When Fe on Mo's site beside O on S's site in free-standing monolayer 2H-MoS2 is calculated with DFT-HSE06 (remark: such sites, shapes and spins missed their lab check), the shortest O–Mo bond length, charge state 0 is 2.00 Å, the Bader (QTAIM) charge of the O atom, q = 0 is -1.09 e, the shortest Fe–O bond length, charge state -1 is 2.09 Å, the Bader (QTAIM) charge of the Fe atom, q = -1 is 1.25 e, the shortest O–Mo bond length, charge state -1 is 2.00 Å and the Bader (QTAIM) charge of the O atom, q = -1 is -1.10 e.